DFT results

HISS gives a (010) slab of Pb2SeSn2Te3 (C2/m, no. 12) (4.4 Å film) an EA of 3.51 eV.

DFT-HSE06 gives a (010) slab of InSe3Y (P21/m, no. 11) (14.5 Å film) an EA of 3.39 eV.

DFT-r2SCAN gives a (100) slab of MgS2SeZn2 (Imm2, no. 44) (7.8 Å film) an EA of 3.27 eV.

HSE12s predicts that a (11-20) slab of BaBiK (P63/mmc, no. 194) (12.1 Å film) has an EA of 2.43 eV.

rVV10 gives an ultrathin sheet of InSe3Sn (P-31m, no. 162) (2 layers) an EA of 5.44 eV.

DFT-HSE06 predicts that a (11-20) slab of CdSe2Zn (R3m, no. 160) (6.2 Å film) has an EA of 3.68 eV.

DFT-r2SCAN predicts that a (100) slab of As4BeSn2Zn (I-42m, no. 121) (14.4 Å film) has an EA of 4.43 eV.

SCAN gives a (001) slab of ullmannite-type IrSbSe (12.4 Å film) an EA of 4.64 eV.

r2SCAN+rVV10 predicts that a (11-20) slab of BiGeNaTe3 (P3m1, no. 156) (10.8 Å film) has an EA of 3.94 eV.

GAM gives a thin (100)-oriented layer of AgMgRbTe2 (about 9 Å thick, with S for the outermost Te) an EA of 2.77 eV.

DFT (LDA) predicts that a thin (101)-oriented layer of CdO (about 10 Å thick, with Mg for the outermost Cd) has an EA of 4.74 eV.

DFT-PBEsol predicts that a (100) slab of Al2Ga3N2P3 (I-4m2, no. 119) (7.2 Å film) has an EA of 4.39 eV.

DFT-r2SCAN gives a (100) slab of BrHK2O (P21/m, no. 11) (6.3 Å film) an EA of 0.71 eV.

vdW-DF2 gives the (100) surface of Ac4CoCl5 (Immm) (8.0 Å film) an EA of 3.15 eV.

DFT-PBEsol gives a (11-20) slab of ilmenite NiO3Ti (R-3, no. 148) (10.0 Å film) (remark: not the ground state) an EA of 5.65 eV.

r2SCAN+D3(BJ)-ATM predicts that an ultrathin sheet of MoSSe3W (P21/m, no. 11) (4 layers) has an EA of 3.85 eV.

DFT-HSE06 gives the (010) surface of Tl5Cl3Br2 (C2/m) (6.6 Å film) an EA of 2.44 eV.

HISS gives a (100) slab of MnSnTe4Tl2 (I-42m, no. 121) (8.4 Å film) (remark: not the ground state) an EA of 4.50 eV.

DFT-r2SCAN predicts that a (110) slab of LaO6OsRa2 (Fm-3m, no. 225) (12.2 Å film) (remark: not the ground state) has an EA of 2.94 eV.

HSE03 predicts that a (11-20) slab of AlGaP2 (R-3m, no. 166) (9.6 Å film) has an EA of 4.16 eV.

DFT-r2SCAN predicts that the Se_S defect (next to 2 Cu and 2 Zr) in a sheet of Cu2S3Zr (1 in 18) has an EA of 4.62 eV.

rVV10 gives an ultrathin sheet of GeP (R3m, no. 160) (3 layers) (remark: doubtful) an EA of 4.88 eV.

DFT (LDA) predicts that the (100) surface of Ag2SiS3 (Cmc21) (17.1 Å film) has an EA of 4.43 eV.

TM predicts that a (111) slab of K2PtCl6-type Cl6K2Ti (11.2 Å film) has an EA of 4.46 eV.